transition-state theory with Eckart tunneling on PBE0-D3(BJ)//ωB97X-D3(BJ) gives the homogeneous gas reaction in which RhCl(CO)₂ oxidatively adds CH₃OH to afford RhH(CH₃O)Cl(CO)₂ (remark: the same calculation in ωB97M-V missed its lab check on rates; may be far slower at low pressure) a log10 of the rate constant in cm³ molecule⁻¹ s⁻¹ (100 °C, high-pressure limit) of -25.4, a log10 of the rate constant in cm³ molecule⁻¹ s⁻¹ (200 °C, high-pressure limit) of -23.1, a log10 of the rate constant in cm³ molecule⁻¹ s⁻¹ (300 °C, high-pressure limit) of -21.6 and a log10 of the rate constant in cm³ molecule⁻¹ s⁻¹ (400 °C, high-pressure limit) of -20.5.
r²SCAN+rVV10 gives an unsupported (11-20) nanosheet of 10 cation layers taken from the wurtzite polymorph of ZnO (P6_3mc) (1 HCl adsorbed on each surface per 29 Å² cell) (remark: not checked against measurements) a surface energy (mean of both faces, relative to the crystal and free HCl at 0 K) of 0.2 J/m2, an energy relative to the bulk wurtzite (P63mc) phase and free HCl at 0 K of 44.0 meV per cation and an energy change from the bare film (per HCl taken up, negative if favorable) of -2.011 eV.
DFT (LDA) predicts that GaN (wurtzite), Sc content 12.5% of cation sites (cell and ions relaxed to zero stress, single Ga₄₂Sc₆N₄₈ SQS cell) has a lattice constant a of 3.193 Å and a lattice constant c of 5.156 Å.
RPBE//rev-vdW-DF2 predicts that SiH₃ adsorbed on Mo(110) already carrying 3.6 Br adatoms per square nanometre (1.12 nm² surface supercell) (remark: the same calculation in rev-vdW-DF2 missed its lab check on clean surfaces; an adsorbed state may be short-lived) has a formation energy (against SiH4(g) and H2(g)) of -1.40 eV and a change in adsorption energy from the clean surface (positive if weaker) of 0.21 eV.
DFT (r2SCAN) predicts that a Ga atom (bonded to 4 O; to 5 O without the defect; 2.02 Å from the defect) at an O vacancy holding one H (charge +1; as H on metal; the missing O was bonded to 1 In, 1 Ga and 2 Zn; nearest metals Ga at 2.0 Å, Zn at 2.2 Å, Zn at 2.4 Å, In at 3.0 Å and Ga at 3.1 Å) in amorphous-phase InGaZnO₄ (remark: such values missed their lab check; a learned potential made the glass) has a quadrupole coupling C_Q of ⁷¹Ga of 32.3 MHz and a field-gradient asymmetry η of 0.69.
HSE06+D3(BJ) gives near-interface V_S, amorphous Al₂O₃ on 1L MoS₂ (1.5 Å into the monolayer MoS2 from interface 1, total charge 0, reaction: the S vacancy + H2 → 2 H on its cations) (remark: one path at one site in one model; not checked against measurements) a reaction energy (final less initial state) of -0.52 eV.
transition-state theory on rev-vdW-DF2//r²SCAN+rVV10 predicts that the etch step *AsH + HF(g) → F (on 2 Ga) + *AsH-H (HF splitting its H-F bond) on GaAs(100)-(2×2), ending in As dimers with one H each (1.28 nm² cell) (remark: not checked against measurements) has a log10 of the rate of crossing the barrier in s⁻¹ (from the gas at 1 Torr, per free site, 25 °C) of -6.2, a log10 of the rate of crossing the barrier in s⁻¹ (from the gas at 1 Torr, per free site, 250 °C) of -2.3, a log10 of the rate of crossing the barrier in s⁻¹ (from the gas at 1 Torr, per free site, 600 °C) of -0.2, a log10 of the rate constant of crossing the barrier in s⁻¹ (from the adsorbed state, 25 °C) of -1.1 and a log10 of the rate constant of crossing the barrier in s⁻¹ (from the adsorbed state, 250 °C) of 4.3.
r²SCAN on HSE06 geometries gives interstitial Ta in 4H-SiC (space group P63mc) (4H polytype, charge 0, spin 1/2, about C3v symmetry, nucleus: C with 4 Si at 1.87 to 1.89 Å, 5.03 Å from the atom with the most spin, mean of 3 alike) (remark: in a test radical the isotropic part was over 25% off the all-electron value) an isotropic ¹³C hyperfine coupling a of 12.4 MHz and an axial ¹³C hyperfine coupling b (A∥ = a + 2b) of 0.58 MHz.
LC-ωPBE-D3(BJ)/SMD//B3LYP-D4 with no outer waters gives the aqueous conversion of [Cu(C2H3O2)2(H2O)3] (square pyramidal, doublet, ligand bound by 2 carboxyl O) to [Cu(C2H3O2)2(H2O)4] (octahedral, doublet, ligand bound by 2 carboxyl O) (balanced by liquid water; ligand, in any protonation state: acetate) (remark: not checked against measurements) a standard Gibbs energy change at 25 °C of 15.6 kJ/mol.
LC-ωPBE-D3(BJ)/SMD//B3LYP-D4 predicts that H₃O⁺-assisted hydrolysis of Ga(OH)₂(H₂O)–PH₂ (a cluster mimicking GaP) at the Ga–P bond in water (hydrolytic pathway, 1 M etchant, 4 added explicit waters) (remark: this method missed its lab check; the metal has fewer neighbors than in many solids, so may react far more easily than its film; the metal may hold too few waters; ωB97M-V's barriers on metals are below measured ones) has a Gibbs energy barrier at 25 °C (largest rise from the reactants or any minimum reached first) of 54.5 kJ/mol and a log10 of the Eyring rate per bond in s⁻¹ (25 °C, 1 mol/L of etchant) of 3.2.
BEEF-vdW on rev-vdW-DF2 geometries gives an ordered monolayer of the phosphonic acid C12H27O3P (R-PO(OH)2 → RPO3H* + ½ H2, R = dodecyl) on bare Ta(110) (4.35 molecules per nm², 1 per cell) (remark: this kind of calculation missed its lab check; such changes were mostly too negative) a change in work function on coating of -2.39 eV.
DFT (PBEsol) predicts that an Au-for-Sn substitution in tetragonal rutile tin dioxide (in the q = +1 charge state) has an on-site force constant of Au (softest direction) of 36.6 eV/Å², an on-site force constant of Au (intermediate direction) of 39.3 eV/Å² and an on-site force constant of Au (stiffest direction) of 50.9 eV/Å².
r²SCAN+rVV10 predicts that bis(ethylcyclopentadienyl)ruthenium adsorbed on a full inhibitor layer of thiophene (bound by thiophene → C4H4S*; 2.5 per nm²), less one molecule per cell, on pristine Ru(0001) (1.57 nm² surface unit cell) (remark: not checked against measurements) has a molecular adsorption energy (negative if bound) of -1.21 eV.
r²SCAN+rVV10 gives a HfSe₂ monolayer on a polar single-layer CuInP₂Se₆ substrate (√3×√3 on 1×1 cells, rotated by 30°, the polar layer strained to fit) (remark: not checked against measurements) a biaxial strain of the CuInP2Se6 layer of 1.2 %, a magnitude of the electrostatic potential step across a lone CuInP2Se6 layer on this lattice of 0.373 V and a biaxial strain of the HfSe2 layer of 0.00 %.
ωB97X-D3(BJ) gives the reactant-side complex (gas-phase oxidative addition, RhCl(PF₃) + CH₃CH₂I → Rh(C₂H₅)ClI(PF₃)) (2S+1 = 3) a C-I distance (bond that the reaction breaks) of 2.14 Å, a C-I Mayer bond order (bond that the reaction breaks) of 0.99, a Rh-C distance (bond that the reaction forms) of 3.73 Å, a Rh-C Mayer bond order (bond that the reaction forms) of 0.00, a Rh-I distance (bond that the reaction forms) of 2.74 Å and a Rh-I Mayer bond order (bond that the reaction forms) of 0.51.
ωB97X-D3(BJ) predicts that gaseous Ni(dmamp)2⁺ (doublet, cation of: bis(1-dimethylamino-2-methyl-2-propoxo)nickel) has a zero-point energy of 11.109 eV.
rev-vdW-DF2 gives atomic Al on Cu(111) a net Bader charge on the adsorbate of 0.80 e, a work function change on adsorption (one adsorbate per 0.9 nm²) of -0.36 eV and a highest harmonic wavenumber of the adsorbate of 240 cm-1.
DFT (r2SCAN) gives an O atom (bonded to 1 In, 1 Ga and 2 Zn; to 1 In, 1 Ga and 1 Zn without the defect; 2.50 Å from the defect) at an O vacancy holding two H (charge 0; as two H on metals; the missing O was bonded to 1 In, 1 Ga and 1 Zn; nearest metals Zn at 1.5 Å, Ga at 2.0 Å, In at 2.2 Å, Ga at 2.8 Å and Zn at 3.7 Å) in In-Ga-Zn oxide (amorphous, 2:1:1 metal atomic ratio) (remark: such values missed their lab check; a learned potential made the glass) a quadrupole coupling C_Q of ¹⁷O of -2.99 MHz and a field-gradient asymmetry η of 0.80.
r²SCAN+rVV10 gives one H2 molecule in vitreous Nb₂O₅ (saddle point at a single cell's diffusion bottleneck, in an Nb5O5 ring, centered 1.75 Å from the closest atom of the guest-free glass, closest contact d(H–O) = 2.12 Å) (remark: a learned potential made the glass) a Bader charge of the molecule of 0.00 e, a bond length in the molecule of 0.734 Å, a largest displacement of an atom of the glass of 0.43 Å and a strain energy of the glass of 0.39 eV.
BEEF-vdW on rescaled rev-vdW-DF2 geometries predicts that In in place of one Co atom 0.2 Å below the Al/Co-terminated CoAl(110) surface (In relaxes off the site) (remark: the same calculation in rev-vdW-DF2 missed its lab check on pure metals) has a substitution energy (In taken from gaseous InH3 minus 3/2 H2, Co returned to ferromagnetic solid Co) of -2.02 eV and a segregation energy (from the like site 4.1 Å deep, negative if this site is favored) of -3.71 eV.
RPBE-D3//r²SCAN+rVV10 gives CO2 adsorbed on amorphous SiO2 with 4.1 OH per nm² (coverage 0.69 per nm², intact) (remark: the same calculation in r2SCAN+rVV10 missed its lab check; one small patch, and a learned potential made the glass; the surface is metastable, as it has a lower form; at best metastable, as a reacted form is lower in r2SCAN+rVV10) an adsorption energy (negative if bound) of -0.34 eV.
optB88-vdW//rev-vdW-DF2 gives the reaction RhF6(g) + 5/2 SiH2Cl2(g) → RhSi(s) + 3/2 SiF4(g) + 5 HCl(g) (remark: this method missed its lab check, putting depositions too far uphill) an electronic reaction energy of -12.49 eV, a reaction free energy with each gas at 1 bar (200 °C) of -14.22 eV, a reaction free energy with each gas at 1 bar (300 °C) of -14.57 eV and a reaction free energy with each gas at 1 bar (400 °C) of -14.91 eV.
scalar-relativistic Hartree-Fock gives an isolated pair of neutral Zn and Ag atoms (lowest electronic state found, relative to the separate atoms) (remark: not checked against measurements) an interaction energy (2.2 Å apart) of 0.772 eV and an interaction energy (2.4 Å apart) of 0.263 eV.
PBE0-D3(BJ)//ωB97X-D3(BJ) predicts that the gas-phase dissociative electron attachment e⁻ + In(iPr)2 → In(iPr) + iPr⁻ (remark: not checked against measurements) has a thermochemical threshold energy at 0 K of 1.15 eV.
PBE0-D3(BJ)//ωB97X-D3(BJ) predicts that electron-impact cracking of GeFI₂ gas to GeFI⁺ + I + 2e⁻ (remark: not checked against measurements) has a thermochemical threshold energy at 0 K of 10.39 eV.
r²SCAN+rVV10 gives CO adsorbed on the clean MgO(100) surface (non-dissociative adsorption, θ = 0.71 nm⁻²) an adsorption energy (negative if bound) of -0.31 eV.
transition-state theory on rev-vdW-DF2//r²SCAN+rVV10 gives bis(ethylbenzene)molybdenum adsorbed on a full inhibitor layer of acetylacetone (enol) (bound by Hacac + OH* → C5H7O2* + H2O; 3.6 per nm²) on a-Al₂O₃ with an OH site density of 7.2 sites/nm² (1.11 nm² surface unit cell) (remark: not checked against measurements; crowded by its periodic images; one patch of a glass that a learned potential made; the slab has a lower form; with estimated vibrations) a Arrhenius activation energy of molecular desorption (250 °C) of 0.66 eV, a log10 of the rate constant of molecular desorption in s⁻¹ (150 °C) of 10.6 and a log10 of the rate constant of molecular desorption in s⁻¹ (250 °C) of 12.1.
RPBE//r²SCAN+rVV10 predicts that the etch step (*Ge)(*GeH)2GeF + HCl(g) → (*Ge)(*GeH)GeClF + *GeH2 (HCl breaking the Ge-Ge chain bond) on H/Ge(110) at a coverage of one H on every top-layer Ge atom (1.36 nm² supercell) (remark: not checked against measurements) has an adsorption energy before reaction (negative if bound) of -0.09 eV and a reaction energy (from the separated reactants to the product) of 1.02 eV.
B2GP-PLYP-D3(BJ)//ωB97X-D3(BJ) predicts that the gas-phase ion-pair formation e⁻ + tmeda → (CH3)2NCH2CH2⁺ (rearranged) + NMe2⁻ + e⁻ (parent molecule: tetramethylethylenediamine) (remark: not checked against measurements) has a thermochemical threshold energy at 0 K of 7.37 eV.
r²SCAN on r²SCAN+rVV10 geometries predicts that a surface O atom (bonded to H, O and Hf; donating an H bond to F; 0.2 Å below the adsorbate-free surface's top heavy atom) beside reacted XeF2 (split into Xe (on Hf) and 2 × F (on Hf)) on surface-hydroxylated m-HfO₂(-111) (2.3 OH_t and 2.3 OH_br per nm²) (surface coverage 0.76 nm⁻²) (remark: other products may be lower) has a Bader charge of O (ground state) of -0.73 e.
r²SCAN+rVV10 gives the etch step (*Si)GeH2Cl + HF(g) + H2O(g) → *SiH + GeH2ClF(g) + H2O(g) (HF breaking the last Ge-Si back bond, with H2O as the proton's relay) on Si(111):H with one H per top Si (surface unit cell of 1.15 nm²) a zero-point correction to the activation barrier (from the adsorbed state) of 0.00 eV, a zero-point correction to the transition-state energy (relative to the separated reactants) of 0.16 eV, a zero-point correction to the co-adsorption energy of both molecules before reaction of 0.16 eV and a zero-point correction to the reaction energy (from the separated reactants to the separated products) of 0.01 eV.
DD-PBE0 on HSE06 geometries gives a N-for-O substitution in monoclinic gallium oxide (charge 0, spin 1/2, on the O site with 3 Ga at a mean 1.87 Å, about Cs symmetry, nucleus: Ga with 5 O at 1.95 to 2.11 Å and 1 N at 1.96 Å, 1.96 Å from the atom with the most spin) (remark: the isotropic part lacks core polarization) an isotropic ⁶⁹Ga hyperfine coupling a of -111 MHz and an axial ⁶⁹Ga hyperfine coupling b (A∥ = a + 2b) of 2.02 MHz.